Q: What does rev-vdW-DF2 give for the band of the bend of NH bonded to C and Si (mixed with the antisymmetric deformation of CH3 bonded to C; the higher in wavenumber of 2 such; one mode per cell) at the reacting site before the step O-SiH2(NHtBu)* + H2O → O-SiH2(OH)* + tBuNH2 (earlier: SiH2(NHtBu)2 binds at O-H and loses NHtBu as tBuNH2) on amorphous InGaZnO4 surface with 6.9 OH groups per nm² (1.2 nm² cell) (remark: not checked against measurements; one small patch, and a learned potential made the glass)?
A: The infrared band strength per cell for out-of-plane polarisation is 0.2 km/mol.

Task: estimate the ωB97X-D3(BJ) result for gaseous Sc(NH2)(OiPr)2⁺ (doublet, cation of: amidodiisopropoxoscandium).
Answer: distance between Sc and N 2.311 Å, Sc–O distance (center to ligand) 1.811 Å, minimum bond angle θ(N–Sc–O) 109 degrees, largest ∠N–Sc–O 110 degrees and O–Sc–O valence angle 122 degrees

Q: What does LAK on r²SCAN geometries give for a Ga atom (bonded to 4 O; 2.38 Å from the defect) at an O vacancy holding two H (charge +2; as one H on metal and a hydroxyl; the missing O was bonded to 3 Ga; nearest metals Ga at 1.9 Å, Ga at 2.3 Å, Ga at 2.5 Å, Ga at 2.7 Å and Ga at 2.9 Å) in Ga2O3 in the amorphous phase (remark: such values missed their lab check; a learned potential made the glass)?
A: The quadrupole interaction constant C_Q of the ⁷¹Ga nucleus is 26.9 MHz.

Q: What does r²SCAN+rVV10 give for an isolated TiO2(101) slab of 6 cation layers cleaved from bulk anatase (I41/amd) (2×1 cell, bare, doped with 1 Y for Ti and 1 interstitial H per 39 Å² cell, dopants in the second cation layer) (remark: not checked against measurements)?
A: The mean Y ECoN is 5.8, the mean Y bond distance is 2.171 Å, the mean Y Bader charge is 2.25 e, the shortest Y–H distance is 2.73 Å and the mean Δ(bond vector) far from dopants is 0.01 Å.

Task: estimate the HSE06 result for a Zr atom occupying a Si lattice site in hafnon (hafnium silicate) (with the pure elements as reservoirs) (remark: a hybrid suits this metal reservoir poorly; not checked against measurements).
Answer: energy of defect formation with the Fermi level at the gap centre 1.13 eV, most stable charge state with the Fermi level at midgap 0.00 e, formation energy at the VBM for charge state 0 1.13 eV, formation energy at the VBM for charge state -2 14.33 eV and formation energy at the VBM for charge state -4 28.29 eV

Task: estimate the rev-vdW-DF2 result for an ordered monolayer of the thiol C8H18S (R-SH → RS* + H*, R = octyl, H* on a surface anion) on bare tetragonal SrTiO3(001), SrO-ended (4.95 molecules per nm², 3 per cell) (remark: this kind of calculation missed its lab check; protons moved, so the layer isn't quite the equation's product).
Answer: film thickness from the topmost atom of the uncoated substrate to the topmost atom of the monolayer, ignoring hydrogen 11.3 Å

Q: What does PW6B95-D3(BJ)//ωB97X-D3(BJ) give for the product complex of the gas-phase protolysis Pt(CH2CHCH2)2 + HBr → Pt(CH2CHCH2)Br + CH3CHCH2 (singlet) (remark: not checked against measurements)?
A: The enthalpy relative to the separated reactants at 298 K is -129.8 kJ mol⁻¹.

Task: estimate the r²SCAN-D4/SMD//B3LYP-D4 result for the aqueous cleavage of the Si-O bond of Si(CH3)F2-OSiH3 (a cluster model of a low-k organosilicate) by HF (3 further explicit waters, etchant at 1 mol/L, associative path) (remark: this method missed its lab check; the change with temperature is unreliable).
Answer: log10 of the Eyring rate constant per bond (s⁻¹) at 80 °C and 1 M etchant 4.3